Crystal  System  Theory  Remark  Lowest principal static dielectric constant  Middle eigenvalue of the static dielectric tensor  Maximum static dielectric eigenvalue ε_max
Mg-doped rutile TiO₂ with 1 Mg replacing Ti and 1 O vacancy per 8 formula units  energetically most favorable arrangement found, (110) epilayer strained to match IrO₂, Cm space group, axes of the rutile parent cell with a ≤ b, single-domain fixed-cell response at 0 K  r2SCAN+rVV10 with PBEsol's Born charges and ε∞  this method missed its lab check; functionals disagree on whether it's polar; for one orientation of the dopants; the cell is polar, so this may be a frozen ferroelectric's response; undoped rutile TiO2 comes out much too soft  55.2  67.9  78.5
anatase TiO2 with 2 Zn for Ti and 2 O vacancies in 8 formula units  lowest arrangement found, stress-free, space group P21, the ideal anatase cell's axes a ≤ b, single domain at 0 K and fixed strain  GGA-PBEsol  the same calculation in r2SCAN+rVV10 missed its lab check; the anatase cell is probably only metastable; the anatase cell is partly reconstructed  15.3  20.7  25.9
anatase TiO2 with 2 Dy for Ti and 1 O vacancy in 16 formula units  lowest arrangement found, stress-free, space group Pm, the ideal anatase cell's axes a ≤ b, single domain at 0 K and fixed strain  DFT-LDA  the same calculation in r2SCAN+rVV10 missed its lab check; the anatase cell is probably only metastable; a very soft mode makes the permittivity uncertain along one axis; functionals disagree on whether it's polar; the cell is polar, so this may be a frozen ferroelectric's response  22.3  43.7  131
Hf-doped SrTiO₃ perovskite (1 Hf replacing Ti per 4 f.u.)  P4 film in (001) orientation, epitaxial strain η = -1%, pseudocubic axes chosen so that a ≤ b, one domain, lattice vectors held fixed, T = 0 K  r2SCAN+rVV10 with PBEsol's Born charges and ε∞  this method missed its lab check; functionals give different space groups; for one orientation of the dopants; the cell is polar, so this may be a frozen ferroelectric's response; omits the quantum motion that keeps real SrTiO3 non-polar  42.5  361  361
perovskite SrTiO3 with 1 Sc for Ti and 1 Nb for Ti in 8 formula units  lowest arrangement found, stress-free, space group P1, pseudocubic axes a ≤ b ≤ c, single domain at 0 K and fixed strain  GGA-PBEsol  the same calculation in r2SCAN+rVV10 missed its lab check; a very soft mode makes the permittivity uncertain along one axis; functionals disagree over twofold along one direction; functionals give different space groups; the cell is polar, so this may be a frozen ferroelectric's response; omits the quantum motion that keeps real SrTiO3 non-polar  70.6  172  243
perovskite SrTiO3 with 1 Ba for Sr in 4 formula units  (110) film at +2% biaxial strain, space group Pm, pseudocubic axes a ≤ b, single domain at 0 K and fixed strain  DFT-LDA  the same calculation in r2SCAN+rVV10 missed its lab check; a very soft mode makes the permittivity uncertain normal to the film; for one orientation of the dopants; the cell is polar, so this may be a frozen ferroelectric's response; omits the quantum motion that keeps real SrTiO3 non-polar  53.0  178  264
LaAlO₃ perovskite  (111) film at 0% biaxial strain, space group Imma, pseudocubic axes a ≤ b ≤ c, single domain at 0 K and fixed strain  DFT-LDA  not checked against measurements  24.1  25.1  27.2
rutile-phase TiO₂  (101) film at +1% biaxial strain, space group P1, the ideal rutile cell's axes, single domain at 0 K and fixed strain  GGA-PBEsol  the same calculation in r2SCAN+rVV10 missed its lab check; its symmetry isn't settled; undoped rutile TiO2 comes out much too soft  185  207  690
rs-MgO (16-f.u. supercell, 4 Mg replaced with Be)  one quasi-random cell, (001) film at +2% biaxial strain, space group P1, pseudocubic axes a ≤ b, single domain at 0 K and fixed strain  r2SCAN+rVV10 with PBEsol's Born charges and ε∞  this method missed its lab check; r2SCAN+rVV10 misses the rise in permittivity seen in real (Be,Mg)O films  8.50  10.3  11.7
TiO₂:Al,P (rutile, 1 Al_Ti + 1 P_Ti in 16 f.u.)  lowest-energy arrangement identified, unstressed, P1, a ≤ b in the ideal rutile setting, single-domain constant-strain response at 0 K  DFT-LDA  the same calculation in r2SCAN+rVV10 missed its lab check; the rutile cell can't hold a distortion that may lower it; the cell is polar, so this may be a frozen ferroelectric's response; undoped rutile TiO2 comes out much too soft  80.3  97.8  139
Ruddlesden-Popper Ca2ZrO4  (001) film at -2% biaxial strain, space group Pbca, the ideal Ruddlesden-Popper cell's axes a ≤ b, single domain at 0 K and fixed strain  GGA-PBEsol  not checked against measurements  16.7  23.0  25.2
Be-doped rutile TiO₂ with 1 Be replacing Ti and 2 interstitial H per 16 formula units  lowest-energy arrangement identified, unstressed, P1, a ≤ b in the ideal rutile setting, single-domain constant-strain response at 0 K  r2SCAN+rVV10 with PBEsol's Born charges and ε∞  this method missed its lab check; the rutile cell is partly reconstructed; the rutile cell can't hold a distortion that may lower it; the cell is polar, so this may be a frozen ferroelectric's response; undoped rutile TiO2 comes out much too soft  89.1  99.5  197
(In, W) co-doped anatase TiO₂ (2 In_Ti + 1 W_Ti in 8 f.u.)  most stable configuration found, cell and ions fully relaxed, P1 symmetry, ideal anatase axes (a ≤ b), single-domain response at fixed strain, T = 0 K  GGA-PBEsol  the same calculation in r2SCAN+rVV10 missed its lab check; the cell is polar, so this may be a frozen ferroelectric's response  18.7  41.1  68.5
SrTiO₃ perovskite with 2 Na on Sr sites and 1 oxygen vacancy per 4 f.u.  T = 0 K, single domain, strain fixed at the zero-stress geometry, most favorable configuration found, SG Cm, pseudocubic a ≤ b ≤ c  r2SCAN+rVV10 with PBEsol's Born charges and ε∞  this method missed its lab check; omits the quantum motion that keeps real SrTiO3 non-polar  18.8  20.7  42.7
Si-doped rutile TiO₂ (1 Si replacing Ti in 8 formula units)  (001) film at +2% biaxial strain, space group C2, the ideal rutile cell's axes a ≤ b, single domain at 0 K and fixed strain  GGA-PBEsol  the same calculation in r2SCAN+rVV10 missed its lab check; functionals disagree on how polar it is; the cell is polar, so this may be a frozen ferroelectric's response; undoped rutile TiO2 comes out much too soft  70.2  118  128
CaZrO₃ perovskite  (111)-oriented film under -2% biaxial strain, space group P21/c, pseudocubic axes with a ≤ b ≤ c, single domain, 0 K, constant strain  DFT-LDA  not checked against measurements  26.9  27.1  44.6
superlattice of alternating (001) layers of perovskite SrTiO₃ and BaZrO₃  1 and 1 cation planes in turn, stress-free, space group Pc, pseudocubic axes a ≤ b, single domain at 0 K and fixed strain  r2SCAN+rVV10 with PBEsol's Born charges and ε∞  this method missed its lab check; the cell is polar, so this may be a frozen ferroelectric's response; omits the quantum motion that keeps real SrTiO3 non-polar  30.7  42.9  49.8
perovskite SrHfO3 with 2 Nb for Hf and 1 Sr vacancy in 8 formula units  lowest arrangement found, stress-free, space group P1, pseudocubic axes a ≤ b ≤ c, single domain at 0 K and fixed strain  DFT-LDA  the same calculation in r2SCAN+rVV10 missed its lab check; the cell is polar, so this may be a frozen ferroelectric's response  34.2  39.8  43.5
TiO₂:Al,P (rutile, 1 Al_Ti + 1 P_Ti in 8 f.u.)  lowest-energy arrangement identified, unstressed, P1, a ≤ b in the ideal rutile setting, single-domain constant-strain response at 0 K  DFT-LDA  the same calculation in r2SCAN+rVV10 missed its lab check; the cell is polar, so this may be a frozen ferroelectric's response; undoped rutile TiO2 comes out much too soft  26.1  47.0  52.2
Lu-doped anatase TiO₂ with 2 Lu substituting for Ti and 1 oxygen vacancy per 16 formula units  most stable configuration found, cell and ions fully relaxed, P1 symmetry, ideal anatase axes (a ≤ b), single-domain response at fixed strain, T = 0 K  r2SCAN+rVV10 with PBEsol's Born charges and ε∞  this method missed its lab check; a very soft mode makes the permittivity uncertain along one axis; functionals disagree on whether it's polar; the cell is polar, so this may be a frozen ferroelectric's response  22.9  59.5  118
rutile TiO2  (101) film strained 25% of the way to the lattice of WO2, space group P21/c, the ideal rutile cell's axes, single domain at 0 K and fixed strain  DFT-LDA  the same calculation in r2SCAN+rVV10 missed its lab check; its symmetry isn't settled; undoped rutile TiO2 comes out much too soft  252  416  880
TiO₂:Al,Sb (rutile, 1 Al_Ti + 1 Sb_Ti in 16 f.u.)  lowest arrangement found, stress-free, space group Fmm2, the ideal rutile cell's axes a ≤ b, single domain at 0 K and fixed strain  DFT-LDA  the same calculation in r2SCAN+rVV10 missed its lab check; functionals disagree over twofold along one direction; the cell is polar, so this may be a frozen ferroelectric's response; undoped rutile TiO2 comes out much too soft  131  145  225
a (001) superlattice of rutile TiO2 and SnO2  3 and 3 cation planes in turn, stress-free, space group Amm2, the ideal rutile cell's axes a ≤ b, single domain at 0 K and fixed strain  GGA-PBEsol  the same calculation in r2SCAN+rVV10 missed its lab check; the cell is polar, so this may be a frozen ferroelectric's response; undoped rutile TiO2 comes out much too soft  25.7  42.9  121
rutile-type TiO₂ with 1 Y on the Ti sublattice and 1 F on the O sublattice per 8-formula-unit cell  energetically preferred among the configurations studied, no residual stress, space group No. 8 (Cm), a ≤ b (ideal rutile host axes), monodomain at 0 K with strain held fixed  r2SCAN+rVV10 with PBEsol's Born charges and ε∞  this method missed its lab check; undoped rutile TiO2 comes out much too soft  32.1  62.6  101
rutile TiO2 with 1 Zn for Ti and 1 O vacancy in 16 formula units  lowest arrangement found, stress-free, space group Cm, the ideal rutile cell's axes a ≤ b, single domain at 0 K and fixed strain  r2SCAN+rVV10 with PBEsol's Born charges and ε∞  this method missed its lab check; the cell is polar, so this may be a frozen ferroelectric's response; undoped rutile TiO2 comes out much too soft  117  253  392
rutile TiO₂/SiO₂ (100) superlattice  3/3 cation-layer stacking, stress-free P2/m structure, axes of ideal rutile, monodomain, clamped-cell response at 0 K  r2SCAN+rVV10 with PBEsol's Born charges and ε∞  this method missed its lab check; undoped rutile TiO2 comes out much too soft  21.9  31.3  75.5
rutile-phase TiO₂  (110) film clamped to the lattice of IrO2, space group Cmm2, the ideal rutile cell's axes a ≤ b, single domain at 0 K and fixed strain  r2SCAN+rVV10 with PBEsol's Born charges and ε∞  this method missed its lab check; the cell is polar, so this may be a frozen ferroelectric's response; undoped rutile TiO2 comes out much too soft  49.5  77.3  94.8
rutile-phase TiO₂  (101) film strained 50% of the way to the lattice of MoO2, space group P1, the ideal rutile cell's axes, single domain at 0 K and fixed strain  r2SCAN+rVV10 with PBEsol's Born charges and ε∞  this method missed its lab check; its symmetry isn't settled; undoped rutile TiO2 comes out much too soft  140  197  397
SrTiO₃ perovskite  (001) film at 0% biaxial strain, space group Cc, pseudocubic axes a ≤ b, single domain at 0 K and fixed strain  r2SCAN+rVV10 with PBEsol's Born charges and ε∞  this method missed its lab check; a very soft mode makes the permittivity uncertain normal to the film; functionals disagree on how polar it is; the cell is polar, so this may be a frozen ferroelectric's response; its symmetry isn't settled; omits the quantum motion that keeps real SrTiO3 non-polar  271  491  700
superlattice of alternating (001) layers of perovskite SrTiO₃ and CaTiO₃  1 and 1 cation planes in turn, stress-free, space group Pmc21, pseudocubic axes a ≤ b, single domain at 0 K and fixed strain  DFT-LDA  the same calculation in r2SCAN+rVV10 missed its lab check; the cell is polar, so this may be a frozen ferroelectric's response; omits the quantum motion that keeps real SrTiO3 non-polar  118  152  221
SrZrO₃ perovskite  stress-free Pnma structure, pseudocubic axes a ≤ b ≤ c, single domain, 0 K, constant strain  r2SCAN+rVV10 with PBEsol's Born charges and ε∞  -  31.8  35.5  35.8
AgNbO₃ perovskite  sp. gr. P21/c, zero-stress lattice held fixed, one domain at 0 K, pseudocubic a, b, c from shortest to longest  GGA-PBEsol  the same calculation in r2SCAN+rVV10 missed its lab check  33.5  62.5  86.6